Computed values

alpha-AlF₃ (01-12), 6-fold coordinated site, reaction Al(NH2)* + 2 F* → Al vacancy + AlF2(NH2)(g) at a top Al atom (originally bonded to 6 F), 1.92 nm² surface cell | ωB97M-V//r²SCAN+rVV10 (remark: not checked against measurements) | desorption energy of the etch product 5.90 eV
fluorinated (-111)-oriented slab of monoclinic ZrO₂ with 18.0 × 10¹⁴ fluorine atoms per cm², reaction Zr(CH3COO)* + 3 F* → Zr vacancy + ZrF3(CH3COO)(g) at a top Zr atom (originally bonded to 6 F; already out on the surface, 6.4 Å from its lattice site), with surface reconstruction, 1.33 nm² surface cell | RPBE//r²SCAN+rVV10 (remark: not checked against measurements; the surface has many rebuilt forms, and lower ones may exist; the surface is metastable, as it has a lower form) | desorption energy of the etch product 0.60 eV